Calculated properties

* AuInSn in P42/mmc: DFT (r2SCAN) volume per atom 24.4 Å^3/atom